Computed values

When BaCuNiAs2 (space group I-4m2) is calculated with PET-OMat-S (machine-learned potential), the enthalpy of formation is -0.6 eV atom⁻¹.